First-principles data

According to r2SCAN+rVV10, thallium holmium uranium sulfide (Tl₃Ho₃US₈) [R-3m, #166] (remark: 4f levels left out) has a calculated Eg (with SOC) of 0.75 eV. According to r²SCAN, barium iridium vanadium oxide (BaIrV₂O₈) [P-3, #147] has a calculated Eg (with SOC) of 0.44 eV. At the r²SCAN level, IrRb₂Cl₂F₄ [C2/m, #12] shows a calculated Eg (with SOC) of 0.78 eV. According to r2SCAN+rVV10, potassium thallium plutonium selenide (K₃TlPu₂Se₆) [C2/m, #12] has a calculated Eg (with SOC) of 0.19 eV. According to HSE, rubidium lead samarium bromide (RbPbSmBr₆) [P-31c, #163] (remark: 4f levels left out) has a calculated Eg (with SOC) of 4.19 eV and a calculated spin-orbit-corrected direct band-gap energy of 4.20 eV. At the HSE level, Nd3BiO4Cl4 [Pmm2] (remark: 4f levels left out) shows a calculated Eg (with SOC) of 4.33 eV and a calculated spin-orbit-corrected direct band-gap energy of 4.47 eV. According to r2SCAN+rVV10, Tl3TbBi2Te6 [C2/m] (remark: 4f levels left out) has a calculated Eg (with SOC) of 0.17 eV and a calculated spin-orbit-corrected direct band-gap energy of 0.56 eV. According to GW (G0W0@r2SCAN), Cu₄La₄O₄Se₃S [P4mm, #99] has a calculated Eg (with SOC) of 2.84 eV.